DFT results

With r2SCAN ΔSCF on r2SCAN+rVV10 geometries, we obtain for a C atom (in C2H5S; bonded to 2 H, C and S) of reacted EtSH (split into C2H5S (on Al) and H (on O)) on clean surface of Al2O3 in the amorphous phase (coverage 0.90 per nm²) (remark: not checked against measurements; one small patch, and a learned potential made the glass; other products may be lower) a core-level C 1s binding-energy shift (relative to C bonded to 2 H, C and S in gaseous EtSH) of -1.20 eV, an initial-state part of the C 1s shift (relative to C bonded to 2 H, C and S in gaseous EtSH) of -0.20 eV and a final-state (screening) part of the C 1s shift (relative to C bonded to 2 H, C and S in gaseous EtSH) of -1.00 eV. Calculations on a C atom (bonded to 3 H and C; one of 8 alike) of intact adsorbed Ti(OiPr)4 on adsorbate-free Mo(110) (coverage 0.65 per nm²) with r2SCAN ΔSCF on r2SCAN+rVV10 geometries (remark: not checked against measurements) yield a core-level C 1s binding-energy shift (relative to C bonded to 3 H and C in gaseous Ti(OiPr)4, after adding the adsorbate-free surface's work function) of -0.28 eV, an initial-state part of the C 1s shift (relative to C bonded to 3 H and C in gaseous Ti(OiPr)4, after adding the adsorbate-free surface's work function) of 1.55 eV and a final-state (screening) part of the C 1s shift (relative to C bonded to 3 H and C in gaseous Ti(OiPr)4, after adding the adsorbate-free surface's work function) of -1.83 eV. Calculations on a C atom (in C6H18N3Sn; bonded to 3 H and N; one of 6 alike) of reacted Sn(NMe2)4 (split into C6H18N3Sn (on Ge) and C2H6N (on Ge)) on unpassivated germanium (100) in the p(2×2) tilted-dimer structure (coverage 0.78 per nm²) with r2SCAN ΔSCF on r2SCAN+rVV10 geometries (remark: not checked against measurements; other products may be lower) yield a core-level C 1s binding-energy shift (relative to C bonded to 3 H and N in gaseous Sn(NMe2)4) of -0.56 eV, an initial-state part of the C 1s shift (relative to C bonded to 3 H and N in gaseous Sn(NMe2)4) of 1.24 eV and a final-state (screening) part of the C 1s shift (relative to C bonded to 3 H and N in gaseous Sn(NMe2)4) of -1.80 eV. With r2SCAN ΔSCF on r2SCAN+rVV10 geometries, we obtain for a C atom (in CO; bonded to O, and to 3 Cu of the surface) of the adsorbed product of the step CoCp(CO)2 → Co(C5H5)(CO)* + CO* on adsorbate-free Cu(111) (coverage 1.14 per nm²) (remark: not checked against measurements; not fully relaxed in its magnetic state; the product may have lower forms) a core-level C 1s binding-energy shift (relative to C bonded to O and Co in gaseous CoCp(CO)2, after adding the adsorbate-free surface's work function) of -2.32 eV, an initial-state part of the C 1s shift (relative to C bonded to O and Co in gaseous CoCp(CO)2, after adding the adsorbate-free surface's work function) of 1.11 eV and a final-state (screening) part of the C 1s shift (relative to C bonded to O and Co in gaseous CoCp(CO)2, after adding the adsorbate-free surface's work function) of -3.43 eV. With HSE06 ΔSCF on r2SCAN+rVV10 geometries, we obtain for a C atom (in C4H12NO3Si; bonded to 3 H and N; one of 2 alike) of the adsorbed product of the step O-SiMe2(NMe2)* + O3 → O-SiMe(NMe2)(OOOMe)* (earlier: SiMe2(NMe2)2 binds at O-H and loses NMe2 as HNMe2) on low-cristobalite SiO2 (101) facet terminated by single silanols at 4.9/nm² (coverage 0.61 per nm²) (remark: not checked against measurements; the product may have lower forms) a core-level C 1s binding-energy shift (relative to C bonded to 3 H and N in gaseous SiMe2(NMe2)2) of 0.05 eV. With HSE06 ΔSCF, we obtain for a C atom (bonded to 3 Si at 1.77 to 1.78 Å; 2.1 Å from the defect's centre; 5.5 Å into the 4H-SiC from the interface) at a Si vacancy (charge -3; spin moment 1 μB; 3.8 Å into the 4H-SiC from the interface) in a stack of SiO2/4H-SiC(11-20) (remark: atoms' shifts narrowly missed their lab check; one small model of the interface; the mean of any spin-split line) a core-level C 1s binding-energy shift (relative to the mean line inside the 4H-SiC without the defect) of -3.14 eV. With HSE06 ΔSCF on r2SCAN+rVV10 geometries, we obtain for a C atom (bonded to H and 2 C; one of 3 alike) of intact adsorbed pyridine on bare anatase-phase TiO2 (101) substrate (coverage 0.86 per nm²) (remark: not checked against measurements) a core-level C 1s binding-energy shift (relative to C bonded to H and 2 C in gaseous pyridine, a mean over 3 such atoms) of 0.12 eV. With r2SCAN ΔSCF on r2SCAN+rVV10 geometries, we obtain for a C atom (in C5MoO5; bonded to O and Mo, and to Pt of the surface; one of 3 alike) of reacted Mo(CO)6 (split into C5MoO5 (on Pt) and CO (on Pt)) on adsorbate-free Pt(111) (coverage 0.94 per nm²) (remark: not checked against measurements; other products may be lower) a core-level C 1s binding-energy shift (relative to C bonded to O and Mo in gaseous hexacarbonylmolybdenum, after adding the adsorbate-free surface's work function) of -2.30 eV, an initial-state part of the C 1s shift (relative to C bonded to O and Mo in gaseous hexacarbonylmolybdenum, after adding the adsorbate-free surface's work function) of 0.33 eV and a final-state (screening) part of the C 1s shift (relative to C bonded to O and Mo in gaseous hexacarbonylmolybdenum, after adding the adsorbate-free surface's work function) of -2.63 eV. Calculations on substitutional Pt (PtC) in cubic diamond (carbon) (charge 0, atom: C with 4 C at 1.53 to 1.59 Å, 2.7 Å from the defect) with PBEsol ΔSCF on r2SCAN geometries (remark: such values missed their lab check; the ground state's spin is unsure; one k-point can split like atoms by about 0.3 eV) yield a core-level C 1s binding-energy shift (relative to the perfect crystal) of 0.22 eV. Calculations on a C atom (in C2H6N; bonded to 3 H and N; one of 2 alike) of the adsorbed product of the step Ti(NMe2)4 → Ti(NMe2)3* + NMe2* on bare Pd(111) (coverage 0.95 per nm²) with RPBE ΔSCF on r2SCAN+rVV10 geometries (remark: not checked against measurements; the product may have lower forms) yield a core-level C 1s binding-energy shift (relative to C bonded to 3 H and N in gaseous Ti(NMe2)4, a mean over 8 such atoms, after adding the adsorbate-free surface's work function) of -0.71 eV. With HSE06 ΔSCF on r2SCAN+rVV10 geometries, we obtain for a C atom (in C4H10AlO; bonded to 3 H and Al) of reacted AlMe2(OiPr) (split into C4H10AlO (on Ga and O) and CH3 (on Ga)) on β-Ga2O3 (010) surface without adsorbates (coverage 0.73 per nm²) (remark: not checked against measurements; the surface is metastable, as it has a lower form; other products may be lower) a core-level C 1s binding-energy shift (relative to C bonded to 3 H and Al in gaseous AlMe2(OiPr)) of -0.91 eV. With HSE06 ΔSCF on r2SCAN+rVV10 geometries, we obtain for a C atom (in C6H17HfN2O; bonded to 2 H, N and C; 1.1 Å below the adsorbate-free surface's top heavy atom) of the adsorbed product of the step O-Hf(NEtMe)3* + H2O → O-Hf(NEtMe)2(OH)* + HNEtMe (earlier: Hf(NEtMe)4 binds at O-H and loses NEtMe as HNEtMe) on non-crystalline HfO2 carrying 6.7 OH per nm² of surface (coverage 0.84 per nm²) (remark: not checked against measurements; one small patch, and a learned potential made the glass; the product may have lower forms) a core-level C 1s binding-energy shift (relative to C bonded to 2 H, N and C in gaseous Hf(NEtMe)4) of -1.17 eV.